Calculated properties

We ran PBE0-D3(BJ)//ωB97X-D3(BJ) on the reactant complex of the gas-phase abstraction Al(CH3CH(CH3)O)(CH3)2 + Cl → Al(CH3C(CH3)O)(CH3)2 + HCl (doublet) (remark: not checked against measurements) and found that its enthalpy at 298 K with respect to the infinitely separated reactants is -198.3 kJ mol⁻¹.
When the band of the symmetric C-H stretch of CH3 bonded to C (2 modes per cell) at the reacting site after the step Ru(dmbd)(CO)3 → Ru(dmbd)(CO)2* + CO* (dmbd = 2,3-dimethylbutadiene) on bare Mo(110) (1.1 nm² cell) is calculated with rev-vdW-DF2 (remark: such values missed their lab check in r2SCAN+rVV10; the product may have lower forms), the intensity-weighted centroid of the harmonic frequencies is 2928 cm⁻¹.
We ran HSE06 on Moᵢ in 4H-SiC (4H polytype, charge +1, spin 1/2, about C3v symmetry, nucleus: Si with 4 C at 1.88 to 1.89 Å, 3.67 Å from the atom with the most spin, mean of 3 alike) (remark: the isotropic part lacks core polarization) and found that its isotropic ²⁹Si hyperfine parameter A_iso is -10.0 MHz and its ²⁹Si anisotropic HFCC A_aniso (A∥ = A_iso + 2A_aniso) is -1.19 MHz.
We ran rev-vdW-DF2 on adsorbed Al(CH₃)₂Cl₂ on Al/Ru-terminated RuAl(110) (remark: a bond is so stretched that an adsorbate may be little more than its pieces; some starts fell apart, so it may be short-lived) and found that its Al–C bond distance in the adsorbate is 1.95 Å, its C–H bond distance in the adsorbate is 1.20 Å and its max. Al-Cl bond length (adsorbate) is 2.74 Å.